| formula | system | method | remark | infrared intensity (per cell, field normal to the surface) [km/mol] |
|---|---|---|---|---|
| amorphous SiO2 with 4.1 OH/nm² | band of the N-C stretch of CH3 bonded to N (mixed with the C-C stretch of CH3 bonded to C; 2 modes per cell) at the reacting site after the step O-H* + O-Hf(NEtMe)3* → (O)2Hf(NEtMe)2* + HNEtMe (earlier: Hf(NEtMe)4 binds at O-H and loses NEtMe as HNEtMe), simulation cell of 1.5 nm² | r2SCAN+rVV10 | not checked against measurements; one small patch, and a learned potential made the glass; the product may have lower forms | 110 |
| clean (2 × 1) Si(001) surface | band of the twist of SiH2 bonded to two Si (mixed with the motion of the slab's own bonds; one mode per cell) at the reacting site after the step SiH2(g) → SiH2* (at the two atoms of one dimer (bare Si and bare Si)), simulation cell of 2.4 nm² | rev-vdW-DF2 | not checked against measurements; the product may have lower forms | 0.0 |